Formula  Symmetry  Theory  Electron effective mass [mₑ]
triclinic C₁₅H₁₆N₂O₄  P1̄  r2SCAN+rVV10  3.90
CaNb2O6  C2/m  r²SCAN  1.30
Ba2Ag2ThSe5  C2/m  r2SCAN+rVV10  0.56
orthorhombic C₁₃H₁₆N₄O₂  P2₁2₁2  r2SCAN+rVV10  4.60